With HSE06, we obtain for HfAl8C7 (R3m, rhombohedral) a theoretical energy gap of 0.0 eV.

Calculations on TlGa2(BO3)3 (P-3c1, trigonal) with DD-r²SCANH with spin-orbit coupling yield a theoretical energy gap of 5.3 eV.